Computed values

According to r2SCAN+rVV10, WPtCu (P4/nmm) has a DOS near E$_{F}$ (about ±0.2 eV) of 0.405 states/eV per atom.
According to WC, the (001) surface of ScPtGe (Pnma) (14.8 Å film) has a work function of 3.15 eV.
At the DFT-r2SCAN level, Al2B5N7 (C2) shows a heat of formation of -1.15 eV atom⁻¹.
At the r2SCAN+rVV10 level, the (111) surface plane of Sc$_{2}$CrH$_{6}$ (Fm$\bar{3}$m) (t$_{film}$ = 11.2 Å) (remark: doubtful: it includes the strain energy of another functional's geometry) shows a surface energy of 1.24 J/m2.
At the DFT-HSE06 level, a substitutional gold impurity at the nickel site in Ca$_{3}$PtPd$_{2}$Ni$_{6}$ (C2/m) (on 1 of 18 sublattice sites) shows a DOS near E$_{F}$ (about ±0.4 eV) of 0.277 states/eV per atom, a near-E$_{F}$ spin polarization of -22.63 %, a cell spin magnetic moment of 9.509 Bohr magnetons and a maximum atom-resolved spin moment of 0.789 Bohr magnetons.
At the r2SCAN+rVV10+SOC level, a neutral yttrium monovacancy in YAu$_{2}$GaAl (P4/nmm) (relative to the pure elements, supercell of 30 atoms) (remark: doubtful: it includes the strain energy of another functional's geometry) shows an E$_{form}$ of 4.15 eV.
At the DFT-HSE06 level, CoTi$_{2}$S$_{4}$ (C2/m) shows a DOS near E$_{F}$ (about ±0.2 eV) of 0.464 states/eV per atom.
According to TPSSh, Fe$_{4}$Si$_{5}$Ge$_{3}$ (C2) has an E$_{mix}$ (ref. FeGe$_{2}$ and FeSi$_{2}$, both P42/mnm) of 15.96 meV/atom.
According to DFT-r2SCAN, Pd$_{6}$AuAg (P4/mmm) has an a of 3.952 Å and a c of 7.932 Å.
According to DFT-HSE06, a substitutional platinum impurity at the silver site in MgIrAgIn (F$\bar{4}$3m) (on 1 of 8 sublattice sites) (remark: doubtful: it includes the strain energy of another functional's geometry) has a substitution energy E$_{sub}$ of -1.35 eV.
According to DFT-PBEsol, Ba3SrIr2O9 (P-3m1) (remark: doubtful: the cell and its end members may not have kept one structure) has an E$_{mix}$ (ref. Ba$_{4}$Ir$_{2}$O$_{9}$ and Sr$_{4}$Ir$_{2}$O$_{9}$, both P$\bar{3}$m1) of 13.63 meV/atom.
At the AM05 level, a neutral Zn vacancy (site 5 of 7) in CdZn7S6Se2 (P1) (32-atom cell, from the pure elements) (remark: doubtful: it includes the strain energy of another functional's geometry) shows an E$_{form}$ of 3.17 eV.
According to DFT-r2SCAN, a substitutional nickel impurity at the platinum site (site 3 of 3) in Pt$_{5}$P$_{2}$ (C2/c) (Ni doping level: 3.33%) has a DOS near E$_{F}$ (about ±0.4 eV) of 0.405 states/eV per atom.
According to DFT-HSE06, PbZrO$_{3}$ (Amm2) has a calculated band gap of 3.71 eV.
According to DFT-PBEsol, the (11$\bar{2}$0) surface plane of LiSrP (P6$_{3}$/mmc) (t$_{film}$ = 8.7 Å) has an electron affinity χ of 2.29 eV.
According to DFT-HSE06, rock-salt USb has a net magnetization of 1.44 μ_B/atom.
At the DFT-PBEsol level, BaPt2P3 (P21/c) shows a heat of formation of -0.93 eV atom⁻¹.
At the r2SCAN+SOC level, the (010) surface plane of La$_{2}$WN$_{4}$ (Fddd) (t$_{film}$ = 5.3 Å) (remark: doubtful: it includes the strain energy of another functional's geometry) shows a surface energy of 1.19 J/m2.
At the DFT-r2SCAN level, a substitutional palladium impurity at the gold site in Au$_{2}$Cu (I4/mmm) (on 1 of 18 sublattice sites) shows a mean dopant-site bond length (CN = 12) of 2.810 Å and a relative change in mean atomic volume of -0.661 %.
According to DFT-PBEsol, NaSbS$_{2}$ (C2/m) has an electron effective mass of 0.23 m_e.
At the DFT (LDA) level, Ge substituting for Sb in a sheet of Bi2Sb2Ga2Te9 (1 in 4) shows a work function of 5.05 eV.
According to DFT-HSE06, a (10-11) film of Ba4Au3 (about 9 Å thick, with Sr for the outermost Ba) has a DOS near E$_{F}$ (about ±0.2 eV) of 0.829 states/eV per atom.
According to DD-r2SCANH, a substitutional sodium impurity at the calcium site in CaLa$_{2}$HfO$_{6}$ (P2$_{1}$/c) (on 1 of 4 sublattice sites) has a cell spin magnetic moment of 1 Bohr magnetons.
According to r2SCAN+SOC, the (11$\bar{2}$0) surface plane of TiNb$_{3}$C$_{2}$P$_{2}$ (P3m1) (t$_{film}$ = 6.5 Å) (remark: doubtful: it includes the strain energy of another functional's geometry) has a surface energy of 2.58 J/m2.